DFT results

We ran HSE06 on monoclinic CdGeO₃ (001) in No. 15 (5.3 Å thick) and found that its electron affinity is 4.1 eV. We ran rMGGAC on a sheet of AsP in P2/m (2 layers) and found that its electron affinity is 4.1 eV. When Se substituting for F (2-fold site) in a sheet of PtOF2 (1 in 16) is calculated with SOGGA (remark: doubtful), the electron affinity is 7.0 eV. We ran r2SCAN on the (010) surface of SrYAgSTe2 in Cmcm (14.3 Å film) and found that its electron affinity is 2.2 eV. When the (110) surface of Sr4CaTe5 in I4/mmm (9.8 Å film) is calculated with r2SCAN, the electron affinity is 2.4 eV. When a (112̄0)-oriented surface of rhombohedral lanthanum gold oxide (LaAuO) in No. 166 (4.1 Å thick) is calculated with vdW-DF2, the electron affinity is 2.8 eV. When the (100) surface of Cd2Hg3Te5 in Imm2 (9.2 Å film) is calculated with BEEF-vdW, the electron affinity is 4.4 eV. When a two-dimensional structure of rhombohedral SiBiTe₃ in No. 148 (3-layer slab) is calculated with sX-LDA, the electron affinity is 4.2 eV. When a two-dimensional structure of monoclinic Hf₂Zr₃Se₇Te₃ in No. 8 (2-layer slab) is calculated with HSE06+D3(BJ), the electron affinity is 4.9 eV. When a (010)-oriented surface of orthorhombic cesium palladium chloride (CsPdCl₃) in No. 72 (13.6 Å thick) is calculated with PBEsol, the electron affinity is 4.0 eV. When a (010)-oriented surface of orthorhombic zinc selenide (ZnSe) in No. 59 (12.3 Å thick) is calculated with PBEsol, the electron affinity is 3.9 eV. In experiments on ZnSe (F-43m), the electron affinity is 4.09 eV (approximate value). We ran MGGAC on triclinic AuSbS₂ (100) in No. 2 (10.7 Å thick) and found that its electron affinity is 4.2 eV. When a two-dimensional structure of monoclinic YHSe₂ in No. 11 (1 layer thick) is calculated with LDA, the electron affinity is 4.4 eV. We ran HSE06 on the (11-20) surface of KTlO2 in R-3m (5.2 Å film) and found that its electron affinity is 2.5 eV. We ran vdW-DF-cx on a (112̄0)-oriented surface of rhombohedral strontium zinc oxide (SrZnO₂) in No. 166 (5.7 Å thick) and found that its electron affinity is 1.7 eV. We ran r2SCAN on tetragonal Cs₂CuAuCl₂Br₄ (100) in No. 139 (3.7 Å thick) and found that its electron affinity is 5.1 eV. We ran TM on a (010)-oriented surface of monoclinic strontium tin selenide (Sr₅SnSe₆) in No. 12 (19.6 Å thick) and found that its electron affinity is 1.8 eV. We ran r2SCAN on monoclinic Ba₂CN₂Br₂ (010) in No. 12 (6.9 Å thick) and found that its electron affinity is 1.3 eV. When a two-dimensional structure of monoclinic Pt₃TiTeSe₇ in No. 8 (1 layer thick) is calculated with HSE06+D3(BJ) (remark: doubtful), the electron affinity is 4.8 eV. We ran HSE06 on a (110)-oriented surface of orthorhombic gallium aluminum phosphide (GaAl₂P₃) in No. 20 (15.5 Å thick) and found that its electron affinity is 4.5 eV. We ran HISS+SOC on tetragonal Cs₂CdGeTe₄ (100) in No. 121 (4.5 Å thick) and found that its electron affinity is 3.2 eV. We ran r2SCAN on a (010) film of FrNa2Bi (about 8 Å thick (on the ordered crystal's own axes), with Li for the outermost Na) and found that its electron affinity is 2.5 eV. We ran PBEsol on a (010)-oriented surface of monoclinic gold silver bismuth selenide (AuAgBiSe₃) in No. 11 (8.2 Å thick) and found that its electron affinity is 4.3 eV. When LiNbO3-type LiUO₃ (112̄0) (10.8 Å thick) is calculated with LDA+U, the electron affinity is 3.5 eV.